First-principles data

We ran binary-encounter-Bethe (BEB) theory on G0W0 levels//ωB97X-D3(BJ) on gaseous Co(CF3)(CO)4 (name: tetracarbonyl(trifluoromethyl)cobalt) (remark: not checked against measurements) and found that its maximum total electron-impact ionization cross section is 20.2 Å² and its electron ionization (EI) cross-section peak energy is 107 eV.